Computed values

Crystal  Space group  Case  Theory  Remark  Result
amorphous In-Ga-Zn oxide (In:Ga:Zn = 1:2:1)  -  In atom (with a share of the trapped electrons; neighbours O at 2.12, 2.12, 2.17 and 2.31 Å; nearest metal Ga at 2.56 Å; 1.72 Å from the defect) at an O vacancy (charge 0; the missing O was bonded to 1 In, 2 Ga and 1 Zn; nearest metals Ga at 1.6 Å, In at 1.7 Å, Ga at 2.1 Å, Zn at 2.5 Å and Zn at 3.6 Å)  r2SCAN ΔSCF  not checked against measurements; a learned potential made the glass  In 3d binding energy relative to the average for indium in the defect-free film -0.73 eV
aluminum nitride (AlN)  -  O_N–B_Al center, charge +1, Cs symmetry, atom: the defect's B, with 3 N as neighbours  r²SCAN  -  Einstein frequency along the stiffest axis (all other atoms fixed) 812 cm^-1; ν̃_E (intermediate-stiffness axis, all other atoms fixed) 808 cm^-1; ν̃_E (softest axis, all other atoms fixed) 651 cm^-1
interstitial Zn in a-C:H (36 at.% H)  -  EF = (E_VBM + E_CBM)/2  r²SCAN  not checked against measurements; the glass is a bond-switching model; no lower charge was tried  energetically favored charge state 0.00 e
surface reaction cyclo[C(CH2CH3)(SiH3)CHCHCHCH](ads) → EtCp(ads) + SiH3(ads) on NiSi2(111) with Si termination  -  -  harmonic transition-state theory on rev-vdW-DF2  this method missed its lab check on barriers  decadic logarithm of the forward rate coefficient in s⁻¹ at 200 °C 5.3; decadic logarithm of the forward rate coefficient in s⁻¹ at 300 °C 6.7; decadic logarithm of the forward rate coefficient in s⁻¹ at 400 °C 7.8; 300 °C reverse rate constant per site at unit coverages, log10(k/s⁻¹) -2.6; log10 of the reactive sticking coefficient at 300 °C -4.6
aqueous [MoO3(C2H4NO2)(OH)]²⁻  -  distorted trigonal bipyramidal, singlet, ligand bound by 1 amine N; ligand, in any protonation state: glycinate  B3LYP-D4/C-PCM with no outer waters  -  highest harmonic frequency 3560 cm^-1
SiH4 adsorbed on α-cristobalite SiO2(101) with 4.9 OCH3 per nm²  -  associative (non-dissociative) adsorption at 0.61 nm⁻²  r2SCAN+rVV10  -  surface distortion energy 0.09 eV; energy cost of distorting the adsorbate from its free geometry to its adsorbed geometry 0.01 eV; interaction energy of the deformed adsorbate and surface -0.35 eV; non-local dispersion part of the adsorption energy -0.20 eV; adsorption ΔZPE 0.05 eV; highest-frequency harmonic mode of the adsorbate 2275 cm^-1
F on O's site in amorphous In-Ga-Zn oxide (In:Ga:Zn = 2:2:1)  -  at an O site originally bonded to Ga at 1.83 Å, Ga at 1.87 Å, In at 2.19 Å  DD-PBE0  a learned potential made the glass; not checked against measurements; one site in one model  charge-state transition level (+/−) under the CBM -0.20 eV
cubic BAs  F-43m, cubic  Sb_As, 1e20 neutral defects per cm³ at 300 K, in the relaxation time approximation  PBEsol (partly with r2SCAN force constants) + T-matrix and Boltzmann transport  the same calculation in r2SCAN missed its lab check  frequency up to which the spectral thermal conductivity integrates to 50% of κ_lat 4.4 THz; mean free path below which phonons carry 50% of the heat 220 nm
nickel interstitial in hydrogenated SiCN glass, 39 at.% hydrogen  -  defect charge 0, energetically preferred site of each cell, arithmetic mean over cells  r²SCAN  the glass is a bond-switching model  Ni Bader charge -0.09 e; total spin moment of the cell 0 μB
gaseous TeS2  -  name: tellurium disulfide  r2SCAN-D4//ωB97X-D3(BJ)  not checked against measurements  vertical ionization energy 9.29 eV; adiabatic ionization energy (rearranged cation) 8.51 eV; vertical electron affinity (VEA) 2.45 eV; vertical electron detachment energy of the anion 2.63 eV
H/Si(100)-(2×1) at one H per dimer atom  -  reaction Si-H* + AcOH → Si-OAc* + H2 (AcOH = acetic acid), 1.18 nm² slab cell, gas phase at 10 Pa  transition-state theory on optB88-vdW//r2SCAN+rVV10  r2SCAN+rVV10 missed its lab check on sticking probabilities  Arrhenius activation energy Ea with the adsorbed state as initial state, T = 250 °C 0.99 eV; log10 k_fwd (k_fwd in s⁻¹, adsorbed reactant) at 250 °C 2.3; log10 of the backward rate constant (s⁻¹) at 250 °C -5.5; base-10 logarithm of the reactive sticking coefficient, 250 °C -10.6
intermediate in the aqueous oxidation of the In-P bond of InCl2(H2O)-PH2 (a cluster model of InP) by Br2  -  3 further explicit waters, etchant at 1 mol/L, multistep oxidation; at this point: with the bond whole and no new group other than water on the metal after the oxidant has split  ωB97M-V/SMD//B3LYP-D4  -  WBI(In–P_leaving) 0.43; net atomic charge of the indium centre from intrinsic atomic orbitals 1.20 e; leaving P atom charge (IAO) 0.35 e
regular silicon-silicon bond near the interface of SiO2 on Si(001)  -  0.2 Å into the amorphous SiO2 from interface 2, total charge 0, reaction: Si-Si + NH3 → Si-NH2 + H-Si  HISS + transition-state theory with a kT/h prefactor  one path at one site in one model; the bonds that change differ from those named; not checked against measurements  log10(kf/s⁻¹) with zero-point energy correction at 125 °C -26.7; log10(kf/s⁻¹) with zero-point energy correction at 400 °C -10.3; log10 k_−1 (k_−1 in s⁻¹, reverse step, ZPE-corrected) at 125 °C 0.0; log10 k_−1 (k_−1 in s⁻¹, reverse step, ZPE-corrected) at 400 °C 5.5
tetragonal P42/nmc ZrO2 with Ti substituting 37.5% of the cations  -  σ = 0, single SQS configuration, Zr20Ti12O64  r2SCAN+rVV10  not checked against measurements; the tetragonal cell is distorted, and is tetragonal only on average  BH 184 GPa; isotropic aggregate shear modulus, (GV + GR)/2 60 GPa
1 ML H(fcc)/Ru(0001)  -  O atom (bonded to C) of intact adsorbed CO, coverage = 0.99/nm2  PBEsol ΔSCF on r2SCAN+rVV10 geometries  not checked against measurements  O 1s CLS vs. C-bonded O in gas-phase CO (WF of the adsorbate-free surface added) -5.34 eV
amorphous SiBCN with 8% H (modelled as Si28B24N54C8H10)  -  one H2O molecule, at one cell's lowest site, centred 2.28 Å from the nearest atom of the undisturbed glass, closest contact O to Si 2.20 Å  r2SCAN on r2SCAN+rVV10 geometries  not checked against measurements; the glass is a bond-switching model; for the intact gas, which may also react with the glass  solution energy (relative to the free gas, negative if bound) -0.71 eV